## VCoSb (F-43m)
DFT (r2SCAN) results
maximum local moment m_max: 1.56 Bohr magnetons
μ_0M_s: 0.24 T
absolute spin polarisation at the Fermi level: 100 %
observed: saturation moment per atom 0.06 μB (C1_b half-Heusler)

## ordered Ba₀.₂Ca₀.₈Te (P6₃/mmc, #194)
r2SCAN+rVV10 results
volumetric mass density: 4.58 g/cm³
E_hull (compound itself excluded from the hull): 25 meV/atom
cohesion energy: 4.30 eV/atom

## CsCu2VSe4 (Ama2)
DFT (r2SCAN) results
ΔHf: -0.86 eV/atom

## Ti4N5 (I4/m), (001) surface, sites: 1
RPA, on RPBE's structures results
adsorption energy ΔE_ads of H at the random-phase approximation (RPA) level: -0.47 eV
adsorption energy ΔE_ads of Cl at the random-phase approximation (RPA) level: -0.85 eV
hydrogen adsorption energy minus chlorine adsorption energy within the random-phase approximation (RPA): 0.38 eV

## BiIrMo3O12 (P21/c)
DFT (r2SCAN) results
remark: with spin-orbit coupling
E_hull (compound itself excluded from the hull): 42 meV/atom

## AuPd₅Sn₂ (Cmmm, #65)
DFT (r2SCAN) results
modulus of rigidity: 46 GPa
tensile modulus: 126 GPa

## O₁₃Ta₂Ti₄ (C2/m, #12)
DFT (r2SCAN) results
ΔHf: -3.21 eV/atom

## CaMnAlO4 (Pnma)
DFT (r2SCAN) results
remark: the magnetic order is undecided
total magnetic moment per atom: 0.57 μB per atom

## Ag₂HfMgO₄ (C2/c, #15)
DFT (r2SCAN) results
volumetric mass density: 7.41 g/cm³
E_hull (compound itself excluded from the hull): 0 meV/atom
cohesion energy: 5.37 eV/atom

## CoFe₇ (1 1 1) surface (Im-3m, #229)
DFT (r2SCAN) results
surface formation energy: 2.81 J m⁻²

## Ti4Ru3 (R-3), (11-20) surface
DFT (r2SCAN) results
WF: 3.73 eV

## Ni2ZnGe (Fm-3m), interstitial H
DFT (r2SCAN) results
H binding energy (one added atom): -0.71 eV
relaxation volume of one H interstitial: 14.0 Å3
change in total magnetization of the cell upon insertion of one H atom: 0.00 Bohr magnetons

## Mg5Nb4O15 (P1)
DFT (r2SCAN) results
V/N: 11.0 A^3/atom

## AgInTe₄Zn₂ (I-42m, #121)
HSE06+D3 results
V/N: 29.9 A^3/atom

## CoPd₅Te₄ (1 0 0) surface (C2, #5)
RPBE results
remark: relaxed again to a volume 9% larger than its try's
RPBE adsorption energy of H: 0.11 eV

## Mn2Co8Ir10B (P-6m2)
DFT (r2SCAN) results
modulus of rigidity: 90 GPa
tensile modulus: 241 GPa